Simulation summary

When La3PdPtGe2 (space group No. 15) is calculated with SG4 (remark: doubtful: it includes the strain energy of another functional's geometry), the formation energy referenced to the Immm phases of La3Pd2Ge2 and La3Pt2Ge2 is 0.221 meV/atom.